Computed values

| formula | space group | case | functional | remark | calculated minimum direct band gap [eV] |
|---|---|---|---|---|---|
| Na$_3$SeO$_4$F | I4/mcm, #140 | - | r²SCAN | - | 4.491 |
| yavapaiite-type BaZrP$_2$O$_8$ | - | - | r²SCAN0 | - | 7.419 |
| BaSrRhH$_5$ | Imm2, #44 | -1.2% [100] uniaxial strain | HSE | doubtful: the k-points may have missed a band edge, or a crossing of bands | 1.288 |
| Na$_2$H$_4$InO$_4$I | P4/nmm, #129 | - | r²SCAN | - | 3.707 |